First-principles data

We ran DD-PBE0 on HSE06 geometries on Zn on Si's site next to interstitial O in diamond cubic Si (space group Fd-3m) (charge -1, spin 1/2, about Cs symmetry, nucleus: Si with 1 O at 1.63 Å, 2 Si at 2.32 Å and 1 Zn at 2.48 Å, with the most spin) and found that its net spin within the atom's Voronoi cell is 0.245 electrons.
We ran HSE06 on a pair made of the N interstitial and the N interstitial in 4H-silicon carbide (space group #186) (4H polytype, charge -1, spin 1/2, about C1 symmetry, nucleus: Si with 4 C at 1.85 to 1.90 Å, 2.52 Å from the atom with the most spin) (remark: this charge is never the stable one) and found that its net spin within the atom's Voronoi cell is 0.056 electrons, its PAW-sphere s spin population of the atom is 0.014 electrons, its p-projected spin magnetization within the atom's PAW sphere is 0.034 electrons and its d-orbital spin population in the atom's PAW sphere is 0.003 electrons.
We ran HSE06 on S incorporated on the N sublattice in β-silicon nitride (charge -2, spin 1/2, on the N site with 3 Si at a mean 1.74 Å, about C1 symmetry, nucleus: Si with 3 N at 1.77 to 1.85 Å and 1 Si at 2.44 Å, 3.03 Å from the atom with the most spin) (remark: this charge is never the stable one) and found that its net spin within the atom's Voronoi cell is 0.082 electrons, its PAW-sphere s spin population of the atom is 0.003 electrons, its p-projected spin magnetization within the atom's PAW sphere is 0.015 electrons and its d-orbital spin population in the atom's PAW sphere is 0.013 electrons.
When a pair made of In incorporated on the Hf sublattice and a vacancy on the O sublattice in monoclinic hafnia (space group #14) (charge 0, spin 1/2, on the O site with 3 Hf at a mean 2.08 Å, about C1 symmetry, nucleus: Hf with 6 O at 1.99 to 2.22 Å, 3.26 Å from the atom with the most spin) is calculated with PBEsol on HSE06 geometries (remark: this charge is never the stable one), the net spin within the atom's Voronoi cell is 0.099 electrons.